DFT results

Calculations on Nb6SiC2N3 (space group Amm2) with DFT-r2SCAN (remark: doubtful: the cell and its end members may not have kept one structure) yield an excess enthalpy over a mechanical mixture of Amm2 Nb2CN and Amm2 Nb2SiN of 117.9 meV per atom.